DFT results

crystal  symmetry  case  measured  method  remark  workfunction [eV]
HfN  P63/mmc  (10-10) surface, 8.2 Å film  HfN (Fm-3m): work function = 3.7 eV  DFT (PBE)  -  3.78
RhPt  R-3m, no. 166  (10-10)-oriented surface, 5.5 Å thick film  -  DFT (r2SCAN)  -  5.18
Ru  -  (001) slab, thickness ≈ 9 Å, Pt substituted for the outermost Ru  -  DFT (r2SCAN)  -  5.40
BaSnPCl  R3m, no. 160  2D form, thickness of 2 layers  -  rev-vdW-DF2  doubtful  3.91
PdPt  -  (101) slab, ≈11-Å-thick layer, film plane {111} in the underlying cubic frame, outermost Pd exchanged for Au  -  DFT-LDA  -  5.99
NbP  I41md  (110) surface, 7.1 Å film  -  PW91  -  3.99
MgZr3  Pm-3m, no. 221  (111)-oriented surface, 7.7 Å thick film  -  DFT (PBEsol)  -  4.13
Ga3Te2Se  -  Sb substituting for Te (site 4 of 4) in a sheet, 1 in 12  -  PBEsol+D3  -  5.07
orthorhombic PdSi  -  (100)-oriented surface, 11.2 Å thick film  -  DFT (PBE)  -  4.84
hexagonal close-packed Rh  -  (10-11)-oriented surface, 4.2 Å thick film  Rh (Fm-3m): work function = 4.98 eV (thermionic)  optB88-vdW  -  4.95
TiNiSi  P4/nmm, no. 129  (001)-oriented surface, 6.2 Å thick film  -  DFT (PBE)  -  3.40
L12 CeAl3  -  (111)-oriented surface, 14.9 Å thick film  -  DFT (PBEsol)  -  3.48